monoclinic zirconia, nitrogen–yttrium defect pair (N_O–Y_Zr), charge +3, spin 1/2, on the O site with 3 Zr at a mean 2.09 Å, about C1 symmetry, nucleus: Zr with 7 O at 2.02 to 2.35 Å, 3.15 Å from the atom with the most spin / DD-PBE0 on HSE06 geometries (remark: the isotropic part is numerically unsure by about 3 MHz; the isotropic part lacks core polarization) / a_iso(⁹¹Zr): -14.4 MHz